Computed values

ordered W0.8Mo0.2Si2 in Fmmm, no. 69, Ti atom occupying a W lattice site (Ti_W) (site 1 of 2), 1 in every 12 substituted | r2SCAN | D(E) averaged from about 0.4 eV below to about 0.4 eV above EF: 0.162 states/eV per atom
TiMoS4 in P-6m2, no. 187, neutral S vacancy (V_S) (next to 3 Mo), simulation box of 24 atoms | LDA | D(E) averaged from about 0.4 eV below to about 0.4 eV above EF: 0.327 states/eV per atom
Cu3NiAl4 in Im-3m | PBEsol | D(E) averaged from about 0.4 eV below to about 0.4 eV above EF: 0.234 states/eV per atom
TaMoS4 in P-6m2, no. 187 | PBE | D(E) averaged from about 0.4 eV below to about 0.4 eV above EF: 0.329 states/eV per atom
CoNiAl in P3m1, no. 156 | PBEsol | D(E) averaged from about 0.4 eV below to about 0.4 eV above EF: 1.022 states/eV per atom | spin polarization near EF: -31.28 % | largest single-site spin moment (m_max): 1.063 μ_B
YB6 in Pm-3m, no. 221 | revTPSS (remark: doubtful) | D(E) averaged from about 0.4 eV below to about 0.4 eV above EF: 0.123 states/eV per atom
HfMoSe4 in P-3m1, no. 164, Sb atom occupying a Se lattice site (Sb_Se) (site 2 of 4), 4.17% Sb-doped | LDA | D(E) averaged from about 0.4 eV below to about 0.4 eV above EF: 0.308 states/eV per atom
BiSb3Te6 in Cm, neutral Sb interstitial, 30-atom cell | LDA | D(E) averaged from about 0.4 eV below to about 0.4 eV above EF: 0.269 states/eV per atom
TaNbN2 in P3m1, Mo substituting for Ta (site 3 of 3), 11.1% Mo | LAK | D(E) averaged from about 0.4 eV below to about 0.4 eV above EF: 0.127 states/eV per atom
Fe3CuCo4Mn4Ni4 in I4mm, no. 107 | PBEsol | D(E) averaged from about 0.4 eV below to about 0.4 eV above EF: 0.791 states/eV per atom | spin polarization near EF: -22.79 % | largest single-site spin moment (m_max): 3.195 μ_B
PbSiGe2 in R3m, no. 160 | r2SCAN | D(E) averaged from about 0.4 eV below to about 0.4 eV above EF: 0.144 states/eV per atom
TeSe3 in Cmmm, no. 65 | rev-vdW-DF2 | D(E) averaged from about 0.4 eV below to about 0.4 eV above EF: 0.584 states/eV per atom | enthalpy of mixing ΔH_mix with respect to pure Cmmm tellurium and Cmmm selenium: -40.15 meV atom⁻¹
CuInSn2O6 in R3 | SCAN | D(E) averaged from about 0.4 eV below to about 0.4 eV above EF: 0.125 states/eV per atom
Zr2TaC3 in Immm | PBEsol | D(E) averaged from about 0.4 eV below to about 0.4 eV above EF: 0.245 states/eV per atom | Drude plasma energy ħω_p averaged over directions: 5.419 eV | direction-averaged ρλ: 12.34 10⁻¹⁶ Ω m² | energy relative to the composition-weighted average of TaC and ZrC in their Fm-3m forms: -33.70 meV atom⁻¹
VN in P63/mmc, S substituting for N, 25% S | LDA | D(E) averaged from about 0.4 eV below to about 0.4 eV above EF: 0.643 states/eV per atom
hcp Ti, neutral vacancy (V_Ti), 36-atom simulation cell, +2.4% equibiaxial strain parallel to (0001) | PBE | D(E) averaged from about 0.4 eV below to about 0.4 eV above EF: 1.324 states/eV per atom